DFT results

According to r²SCAN, K2CaCdBi2 (P-4m2) has an effective mass of electrons of 0.08 m0.

According to HSE, Ti2AgH2 (I4/mmm) (remark: without LO-TO splitting) has a top zone-centre optical mode of 1392 cm^-1.

According to r²SCAN, Ga2AlB2P5 (Cm) has an average distance from the P site to its first coordination shell of 2.172 angstrom.

At the GGA-PBEsol level, Al5As2Sb3 (Imm2) shows an incompressibility of 60 GPa.

According to MACE-MPA-0 (machine-learned potential), InAuI2 (C2/m) (-1% [100] uniaxial strain) has an average volume per atom of 42.1 Å^3/atom.

According to GGA-PBEsol, chalcopyrite-type BeSiP2 has an incompressibility of 98 GPa.

At the r²SCAN level, Mg6SiO8 (Fm-3m) (remark: without LO-TO splitting) shows a top zone-centre optical mode of 664 cm^-1.

According to PET-OMAD-S (machine-learned potential), La3YSc2Se3S3 (Cm) has a VRH shear modulus G of 34.89 GPa, a Young's modulus (Voigt–Reuss–Hill average) of 91.27 GPa, a ν (Hill average) of 0.308, a longitudinal wave speed c_L in a polycrystal of 4.698 km s⁻¹, a transverse elastic wave velocity in the polycrystal of 2.474 km s⁻¹ and an elastic Debye temperature θ_D of 291.6 K.

At the GGA-PBEsol level, YCuMo2O8 (P-1) (remark: without LO-TO splitting) shows a top zone-centre optical mode of 870 cm^-1.

According to GGA-PBEsol, K2AuSb (Cmcm) (remark: without LO-TO splitting) has a top zone-centre optical mode of 183 cm^-1.

At the PET-MAD-S 1.6 (machine-learned potential) level, TaNi (P4/nmm) ((001) in-plane biaxial strain of +1.5%, no out-of-plane cell relaxation) shows a total energy per atom referenced to zero strain of 8.990 meV/atom and a direction-averaged in-plane stress σ_ip (positive for tension) of 6.511 GPa.

According to vdW-DF3-opt2, Li5Pt (P-62m) has an electronic DOS in a window of about ±0.2 eV centered on the Fermi energy of 0.292 states/eV per atom, a VRH shear modulus G of 13.63 GPa, a Young's modulus (Voigt–Reuss–Hill average) of 36.03 GPa, a single-crystal elastic constant C11 of 47.49 GPa, a single-crystal elastic constant C12 of 27.37 GPa and a single-crystal elastic constant C13 of 19.62 GPa.

At the MACE-MPA-0 (machine-learned potential) level, FePtNi10 (C2/m) shows a heat of formation of -0.04 eV/atom.

According to r²SCAN, RbCdIrBr4Cl2 (C2) (+2.4% biaxial strain in the (100) plane) has an average volume per atom of 33.7 Å^3/atom.

At the SevenNet-0+D3(BJ) (machine-learned potential) level, Rb2NaTlI4 (P2/m) (remark: without LO-TO splitting) shows a top zone-centre optical mode of 115 cm^-1.

At the r²SCAN level, LiMgRhH6 (F-43m) shows a static relative permittivity of 14.4.

According to GW (G0W0 from HSE06), Al2Se5 (I4/m) (+1% [100] uniaxial strain) has a calculated band-gap energy of 2.76 eV.

According to SCAN, NbIn3 (I4/mmm) (remark: doubtful: it includes the strain energy of another functional's geometry) has a heat of formation of -0.05 eV/atom.

According to r²SCAN, Ti2YS (R3m) has an electronic DOS in a window of about ±0.2 eV centered on the Fermi energy of 1.157 states/eV per atom and a mean carrier speed at the Fermi energy of 1.779 10⁵ m/s.

At the r²SCAN level, fluorite-type strontium chloride (Fm-3m) shows a cell parameter a of 6.998 angstrom, a calculated density of 3.073 g/cc, a mean distance to the closest neighbouring atom of 3.030 angstrom and a mean nearest-neighbour (NN) distance of strontium for a coordination number of 8 of 3.030 angstrom. As measured, it has a = 7 Å (cubic) and a density of 3.052 g/cm³ (fluorite, 300 K, X-ray density).

At the LDA level, CsNa2SbSe4 (I-42m) (remark: doubtful) shows an effective mass of electrons of 0.77 m0.

According to LDA, Ba2CuAgC (P4/mmm) has a heat of formation of 0.14 eV/atom.

At the AM05 level, Hf5Cr (Cmmm) shows an electronic DOS in a window of about ±0.2 eV centered on the Fermi energy of 1.212 states/eV per atom.

At the HSE06+D3(BJ) level, C2H3HgClN (P21/m) shows an electronic DOS in a window of about ±0.4 eV centered on the Fermi energy of 0.074 states/eV per atom.